formula	symmetry	case	theory	remark	result
BiSbTe<sub>3</sub>	#10	Pt at an interstitial site (Pt<sub>i</sub>), an ordered alloy	HSE06 hybrid DFT	-	closest platinum–antimony distance, charge state 0 2.53 angstrom
gaseous BH2(OH)	-	name: hydroxyborane	binary-encounter-Bethe (BEB) theory on G0W0 levels//ωB97X-D3(BJ)	not checked against measurements	electron energy E<sub>max</sub> at peak ionization cross section 82 eV
hydroxylated hexagonal La<sub>2</sub>O<sub>3</sub>(0001) at a coverage of 10.0 OH per nm²	-	band of the Hf-O stretch of O bonded to Hf and three La (mixed with the La-O stretch of O bonded to Hf and three La; one mode per cell) at the reacting site after the step O-H* + HfCl4 → O-HfCl3* + HCl, 1.2 nm² cell	DFT (PBEsol)	such values missed their lab check in r2SCAN+rVV10; one of several forms of this termination; the product may have lower forms	harmonic frequency 638 cm-1
amorphous Ga-Zn oxide (Ga:Zn = 1:1)	-	H atom (neighbours Ga at 1.69 Å (which has 3 O), Zn at 1.83 Å (4 O); nearest O at 2.60 and 2.81 Å) at an O vacancy holding one H (charge 0; as H on metal; the missing O was bonded to 1 Ga and 2 Zn; nearest metals Ga at 1.7 Å, Zn at 2.0 Å, Zn at 2.1 Å, Ga at 2.9 Å and Zn at 3.3 Å)	HSE06 on r²SCAN geometries	a learned potential made the glass; it may ionize in a larger cell; this form is never the stable one in HSE06	s-like net spin within the atom's PAW radius 0.026 electrons
α-quartz O<sub>2</sub>Si	-	Na–N complex (Na<sub>i</sub>–N<sub>O</sub>), charge -1, spin 1/2, about C1 symmetry, nucleus: Na with 3 O at 2.25 to 2.27 Å and 1 N at 2.28 Å, part of the defect, 2.8 Å from the atom with the most spin	r²SCAN on HSE06 geometries	this charge is never the stable one	sodium-23 electric quadrupole coupling constant eQV_zz/h -4.58 MHz; N↑ − N↓ in the atom's Voronoi cell 0.122 electrons
amorphous Si3N4 with 4.3 F and 4.3 NH per nm²	-	etch step (*N)SiF3 + CF4(g) → *N(CF3) + SiF4(g) (CF4 breaking the last Si-N back bond; once the site has reacted with 2 HF), at the Si that starts bonded to F at 1.57, F at 1.58, F at 1.58 and N at 1.67 Å, whose 1.67 Å bond breaks, 1.16 nm² cell	r²SCAN+rVV10	not checked against measurements; its edge-sharing tetrahedra may be unusually reactive; one patch of a glass that a learned potential made; one site of one small amorphous model; the surface is metastable, as it has a lower form	net energy change from isolated reactants to isolated products -0.58 eV; energy change on forming the adsorbed products from the separated reactants -0.95 eV; desorption energy E<sub>des</sub> of the volatile product 0.37 eV
monoclinic ZrO2	P21/c	Ge on Zr's site next to Mg on Zr's site, in its lowest form at each charge	r2SCAN meta-GGA	not checked against measurements	defect relaxation volume in charge state -2 at E<sub>F</sub> = E<sub>VBM</sub> 0.1 Å^3; defect relaxation volume in charge state -2 at E<sub>F</sub> = E<sub>CBM</sub> -0.1 Å^3; slope of defect formation energy vs. (001) biaxial tensile strain, charge state -2, Fermi level at VBM 127 meV/%; rate of change of formation energy with axial tensile strain, stress applied along [100] only, charge -2, electron chemical potential at the valence band maximum -78 meV/%
fivefold site on the (100) surface of ScF<sub>3</sub>	-	ligand transfer F* + SiCl3(CH3) → Cl* + SiFCl2(CH3), which hands Cl to a top Sc atom (originally bonded to 5 F), 1.62 nm² cell	r²SCAN+rVV10	not checked against measurements	energy of the most stable bound configuration located relative to reactants at infinite separation -1.43 eV; ΔE (most strongly bound state found → separated products) 0.95 eV
amorphous InGaZnO4 (cooled at 3 K/ps)	-	Zn atom (neighbours O at 2.02, 2.04, 2.14 and 2.38 Å; H at 1.65 Å; nearest metal Ga at 2.82 Å; 1.65 Å from the defect) at an O vacancy with one H 2.3 Å away (charge -1; as H on metal; the missing O was bonded to 2 In and 1 Ga; the metals nearest to the vacant site are Ga at 1.4 Å, In at 1.8 Å, In at 2.2 Å, Ga at 3.3 Å and Zn at 3.5 Å)	LAK ΔSCF on r²SCAN geometries	not checked against measurements; a learned potential made the glass; metals trap two of the electrons, and in HSE06 such forms are almost never as stable as charge +1; without the cell's charged background, about 0.2 eV higher per unit of positive charge	ΔBE(Zn 2p) relative to the Zn mean in the defect-free film -0.02 eV
reaction of adsorbed cyclo[CCHCHCHCH] with adsorbed O to adsorbed cyclo[CCCHCHCH] and OH on Ir(100)	-	-	r²SCAN+rVV10//rev-vdW-DF2	not checked against measurements	ΔE<sub>r</sub> (each adsorbed species calculated separately) -0.19 eV
B<sub>2</sub>Zr	#191	O interstitial migration, at the highest saddle for diffusion within the (001) plane, O next to 2 B	r2SCAN meta-GGA	rough, from a coarse k-mesh	relaxation volume ΔV<sub>rel</sub> 11.0 Å^3
gallium zinc oxide (amorphous, 2 Ga per 1 Zn)	-	O atom (bonded to 2 Ga and 1 Zn; 3.42 Å from the defect) at interstitial H (charge +1; as a hydroxyl; nearest metals Ga at 2.3 Å, Zn at 2.6 Å, Zn at 2.6 Å, Ga at 3.0 Å and Zn at 3.3 Å)	r2SCAN meta-GGA	not checked against measurements; a learned potential made the glass; without the cell's charged background, about 0.2 eV higher per unit of positive charge; with the core hole its sign may differ	initial-state O 1s core-level binding energy shift relative to the O average in the defect-free film 0.12 eV; initial-state ΔBE(O 1s) vs. the same atom without the defect 0.01 eV
baddeleyite-type HfO<sub>2</sub>	-	Ta at an interstitial site (Ta<sub>i</sub>), in its lowest form at each charge	HSE06 hybrid DFT	the supercell may bias an open shell's anisotropy; not checked against measurements	dE_f/dε for biaxial strain in the (001) plane, tension positive, q = 0 -257 meV/%; formation energy change per unit tensile strain under [100] uniaxial stress, defect charge 0 -106 meV/%
fully H-passivated 4H-SiC(000-1) surface, with one H bonded to every outermost C atom	-	etch step (*Si)3CH + OH(g) → (*Si)3C• + H2O(g) (OH• taking H), 0.98 nm² cell	HSE06-D3(BJ)//r²SCAN+rVV10	this method missed its lab check on barriers; no saddle was found; on the hexagonally stacked one of this polytype's two terraces; semilocal DFT tends to lower or remove radicals' barriers	maximum energy climb along the path through desorption, from any state to a later one 0.31 eV
Ni(PF<sub>3</sub>)<sub>4</sub> adsorbed on (110)-oriented, Al/Ni-terminated NiAl after prior adsorption of 1.8 PF<sub>3</sub> per nm²	-	1.64 nm² cell	optB88-vdW//rev-vdW-DF2	the same calculation in rev-vdW-DF2 missed its lab check on clean surfaces	adsorption energy E<sub>ads</sub> (negative = bound) -0.82 eV; change in E<sub>ads</sub> with respect to the pristine surface (positive = less strongly bound) -0.19 eV
diamond (C)	-	Tc substitutional (Tc<sub>C</sub>), net spin 2 μB at charge +1 and 1 μB at charge 0	HISS	such values missed their lab check	free-to-bound emission linewidth at 0 K (electron capture in charge state +1) 0.14 eV; emission bandwidth at 0 K for hole capture by a center of charge 0 0.14 eV
aqueous [Y(SO4)(OH)(H2O)6]	-	dodecahedral, singlet, ligand bound by 1 sulfuryl O; ligand, in any protonation state: sulfate	ωB97M-V/SMD//B3LYP-D4 with no outer waters	-	Wiberg bond order from yttrium to the ligand's sulfuryl O 0.39; Wiberg index for the yttrium–hydroxide bond 0.67; lowest Y–OH2 Wiberg bond index 0.25; highest Wiberg bond index (WBI) between Y and a coordinated water molecule 0.29
interstitial C near the interface of amorphous Al2O3 on amorphous InGa3Zn2O8	-	0.8 Å into the amorphous InGa3Zn2O8 from interface 2, bonded to 1 Ga + 2 O at charge +2, bonded to 1 Ga + 1 In + 1 O at charge 0	TASK	one site in one model; a metastable level in HSE06; the glass itself may hold the carrier; the same calculation in HSE06 missed its lab check	defect level (+1/0) above E<sub>V</sub> of a-InGa<sub>3</sub>Zn<sub>2</sub>O<sub>8</sub> 2.26 eV
Si<sub>0.25</sub>Ge<sub>0.75</sub>(001)-2×1 (clean)	-	band of the torsion of BH2 bonded to Si (one mode per cell) at the reacting site after the step BH3(g) → BH2* + H* (at the two atoms of one dimer (bare Si and bare Si)), 2.5 nm² cell	r²SCAN+rVV10	not checked against measurements; the product may have lower forms	IR band intensity per simulation cell (electric field along the surface normal) 0.0 km/mol
indium gallium oxide (amorphous, 1 In per 2 Ga)	-	Ga atom (bonded to 5 O; 2.56 Å from the defect) at an O vacancy holding two H (charge +2; as one H on metal and a hydroxyl; the missing O was bonded to 2 In and 1 Ga; nearest metals Ga at 1.9 Å, In at 2.7 Å, Ga at 3.0 Å, Ga at 3.2 Å and In at 3.4 Å)	r2SCAN meta-GGA	not checked against measurements; a learned potential made the glass; without the cell's charged background, about 0.2 eV higher per unit of positive charge; with the core hole its sign may differ	initial-state Ga 1s core-level binding energy shift relative to the Ga average in the defect-free film 0.08 eV; initial-state ΔBE(Ga 1s) vs. the same atom without the defect 0.40 eV
amorphous 3:2:1 indium-gallium-zinc oxide	-	O atom (bonded to 2 In and 1 Zn; 3.98 Å from the defect) at interstitial H (charge +1; as a hydroxyl; nearest metals Zn at 2.4 Å, Ga at 2.5 Å, Zn at 2.5 Å, In at 2.9 Å and In at 3.1 Å)	HSE06 on r²SCAN geometries	such values missed their lab check; a learned potential made the glass	¹⁷O quadrupolar coupling constant C_Q 4.61 MHz
cubic Y2O3	Ia-3	N on O's site next to N on O's site, charge -1, spin 1/2, about C2 symmetry, nucleus: Y with 5 O at 2.24 to 2.37 Å and 1 N at 2.28 Å, 2.28 Å from the atom with the most spin, mean of 2 alike	PBEsol on HSE06 geometries	this charge is never the stable one	N↑ − N↓ in the atom's Voronoi cell 0.000 electrons
glassy SiO_x at x = 1.5 (Si<sub>44</sub>O<sub>66</sub> structural model)	-	reaction Si-O + NH3 → Si-NH2 + H-O of one molecule with one Si-O bond, at one 1.64 Å bond picked for a low transition state, with the attacked Si bonded to 3 O and 1 Si, and the leaving O to 2 Si at an angle of 141° to the bond	r²SCAN on r²SCAN+rVV10 geometries	not checked against measurements; the glass is a bond-switching model	energy of the molecular precursor state relative to the gas-phase molecule plus the empty glass -0.25 eV
AlN	-	Hf–Hf complex (Hf<sub>Al</sub>–Hf<sub>Al</sub>), charge -2	r2SCAN meta-GGA	such values missed their lab check	N 1s E<sub>B</sub>(defective) − E<sub>B</sub>(pristine) in the initial-state picture for an atom 1.6 Å from the defect centre -1.98 eV; initial-state N 1s BE shift vs. the perfect crystal (avg. of 2 atoms, 2.6 Å from defect center) -1.61 eV; initial-state N 1s BE shift vs. the perfect crystal (avg. of 2 atoms, 2.7 Å from defect center) -1.04 eV; initial-state N 1s BE shift vs. the perfect crystal (avg. of 2 atoms, 3.3 Å from defect center) -0.52 eV; initial-state N 1s BE shift vs. the perfect crystal (avg. of 2 atoms, 3.5 Å from defect center) -1.30 eV